* zinc-blende CSi, copper-on-carbon substitution, q = +2, S = 1/2, n<sub>def</sub> = 1 × 10²⁰ cm⁻³, no scattering by free electrons or holes: PBEsol (partly with r2SCAN force constants) + T-matrix and Boltzmann transport (remark: the same calculation in r2SCAN missed its lab check on dopants that give free carriers; the defect's scattering is probably a little low; leaves out scattering by the defect's spin or reorientation; rough, as its electronic state depends on the k-points; sensitive to a small gap between the defect's levels) average phonon-defect scattering rate at 2 THz due to force-constant changes only 2.8 ns⁻¹, average phonon-defect scattering rate at 3 THz due to force-constant changes only 54 ns⁻¹, average phonon-defect scattering rate at 4 THz due to force-constant changes only 330 ns⁻¹, average phonon-defect scattering rate at 6 THz due to force-constant changes only 170 ns⁻¹, average phonon-defect scattering rate at 8 THz due to force-constant changes only 150 ns⁻¹, average phonon-defect scattering rate at 12 THz due to force-constant changes only 140 ns⁻¹